First-principles data

We ran PET-MAD-S 1.6 (machine-learned potential) on the neutral point defect Mg_Ca in Ca2MgZn4Ge3 (P-4m2) (30-atom simulation cell, with respect to the elemental phases) and found that its defect formation energy is 2.04 eV. We ran PET-OMat-S (machine-learned potential) on the neutral point defect V_Se (site 2 of 3) in barium triselenide (Pc) (32-atom cell, Se-rich growth conditions) and found that its defect formation energy is 0.50 eV. When the neutral point defect V_N in Y4CNO2 (I4/mmm) (32-atom simulation cell, with respect to the elemental phases) is calculated with DFT-LDA (remark: doubtful: it includes the strain energy of another functional's geometry), the defect formation energy is 4.68 eV. When the neutral point defect Mg_In in Mg3Rh2PdIn3 (P-62m) (27-atom simulation cell, with respect to the elemental phases) is calculated with DFT-LDA (remark: doubtful: it includes the strain energy of another functional's geometry), the defect formation energy is 0.08 eV. When the neutral point defect Ti_Ge in Ti5Ge2Si (Fmmm) (32-atom simulation cell, with respect to the elemental phases) is calculated with HSE (remark: doubtful: it includes the strain energy of another functional's geometry), the defect formation energy is 2.44 eV. We ran r²SCAN on the neutral point defect S_Ge in CuCrGeS4 (C2/m) (28-atom simulation cell, with respect to the elemental phases) and found that its defect formation energy is 2.56 eV. We ran SevenNet-0 (machine-learned potential) on a neutral Ru vacancy (site 1 of 3) in Ru5Rh (P-6m2) (54-atom cell, Rh-rich) and found that its defect formation energy is 1.59 eV. We ran HSE on a neutral Cu interstitial in RbCu2Br3 (Cmcm) (24-atom cell, from the pure elements) (remark: doubtful: it includes the strain energy of another functional's geometry) and found that its defect formation energy is 2.91 eV. When the neutral point defect O_i in RbTaSBr4 (C2) (28-atom simulation cell, with respect to the elemental phases) is calculated with OFR2 (remark: doubtful: it includes the strain energy of another functional's geometry), the defect formation energy is -1.21 eV. We ran SevenNet-l3i5 (machine-learned potential) on the neutral point defect V_Pd (site 2 of 7) in PtPd14Bi (Amm2) (32-atom simulation cell, with respect to the elemental phases) and found that its defect formation energy is 0.86 eV. When the neutral point defect Rb_i in Rb3CoH6 (Fm-3m) (40-atom simulation cell, with respect to the elemental phases) is calculated with PET-OMat-S (machine-learned potential), the defect formation energy is 3.67 eV. We ran r²SCAN on the neutral point defect Sn_In (site 1 of 2) in Ba5In2Sn (Fmmm) (32-atom simulation cell, with respect to the elemental phases) and found that its defect formation energy is -0.90 eV. We ran GGA-PBEsol on the neutral point defect Pt_Mg in Mg2Pt3Ga2 (R-3m) (28-atom simulation cell, with respect to the elemental phases) and found that its defect formation energy is 1.28 eV. When a neutral Pd-on-Fe antisite in MnFePd2Ni4 (Pmm2) (32-atom cell, from the pure elements) is calculated with r²SCAN, the defect formation energy is 0.80 eV. We ran r²SCAN+rVV10 on the neutral point defect V_O in Pb3TeO4I2 (C2) (30-atom simulation cell, with respect to the elemental phases) and found that its defect formation energy is 3.22 eV. When the neutral point defect V_Mg (next to 12 Mg) in Mg7Sc (I4/mmm) (72-atom cell, Mg-rich growth conditions) is calculated with PET-MAD-S 1.6 (machine-learned potential), the defect formation energy is 0.92 eV.